Simulation summary

HSE06 predicts that a C substitutional on Be in zinc-blende beryllium selenide (1-in-27 replacement) (remark: doubtful: it includes the strain energy of another functional's geometry) has a substitution energy of 7.08 eV. r2SCAN+D3(BJ)-ATM gives a vanadium substitutional on Te in Fr<sub>4</sub>TeO<sub>5</sub> (I4) (1-in-4 replacement) (remark: doubtful: the cell's symmetry or starting geometry may have kept it from a lower structure) a substitution energy of -3.46 eV.